First-principles data

crystal & case & functional & remark & electric quadrupole coupling constant C_Q of the O-17 nucleus [MHz] \\
\hline
InGaZnO₄ in a low-density amorphous state at 5.53 g/cm³ & O atom (bonded to 1 In, 1 Ga and 1 Zn; 3.84 Å from the defect) at an O vacancy holding two H (charge +2; as one H on metal and a hydroxyl; the missing O was bonded to 1 In, 1 Ga and 1 Zn; nearest metals Zn at 1.9 Å, In at 2.1 Å, Ga at 2.7 Å, Zn at 3.4 Å and Zn at 3.4 Å) & HSE06 on r2SCAN geometries & such values missed their lab check; a learned potential made the glass; the sign means little, as η is near 1 & 4.73 \\